Rb3NiF7 in P4/mbm, neutral Rb vacancy (10-fold site), 44-atom cell / r2SCAN / average outward relaxation of the first-neighbor shell around the defect 0.090 Å / maximum host-atom displacement 0.253 Å
ZnHgCd2S4 in #1, neutral Cd monovacancy (site 2 of 2), supercell of 32 atoms / r2SCAN / average outward relaxation of the first-neighbor shell around the defect -0.173 Å / maximum host-atom displacement 0.229 Å
SnZnCu14 in #38, neutral Cu monovacancy (site 5 of 7), supercell of 48 atoms / r2SCAN / average outward relaxation of the first-neighbor shell around the defect -0.020 Å / maximum host-atom displacement 0.049 Å
Zn3Cd4S6Se in #160, neutral S monovacancy (site 6 of 6), supercell of 42 atoms / HSE06 / average outward relaxation of the first-neighbor shell around the defect -0.310 Å / maximum host-atom displacement 0.467 Å
Ag2Pd9Mo in #123, neutral Pd monovacancy (site 2 of 4), supercell of 24 atoms / r2SCAN / average outward relaxation of the first-neighbor shell around the defect -0.030 Å / maximum host-atom displacement 0.117 Å
Cu3Au4Ni in #47, neutral Ni monovacancy, supercell of 32 atoms / r2SCAN / average outward relaxation of the first-neighbor shell around the defect -0.013 Å / maximum host-atom displacement 0.056 Å
Mo2WNbSe8 in #44, neutral antisite W on the Se sublattice (site 2 of 4), supercell of 24 atoms / r2SCAN+rVV10 / average outward relaxation of the first-neighbor shell around the defect -0.158 Å / maximum host-atom displacement 0.285 Å
Sn2Zn3MgO8 in #12, neutral O monovacancy (next to 1 Mg, 2 Sn and 1 Zn), supercell of 28 atoms / r2SCAN / average outward relaxation of the first-neighbor shell around the defect 0.036 Å / maximum host-atom displacement 0.225 Å